Simulation summary

At the r2SCAN+rVV10 level, InVI3 (Cmcm) shows a m_e* of 1.63 m₀.

At the r2SCAN+rVV10 level, Rb3Na(TeO3)2 (P-3) shows a m_e* of 1.38 m₀.

According to r2SCAN+rVV10, orthorhombic SrPr2Sc2O7 (Cmc21, #36) has a m_e* of 0.92 m₀.

According to DFT (r2SCAN), LiGa3O2N2 (Pmc21) has a m_e* of 0.28 m₀.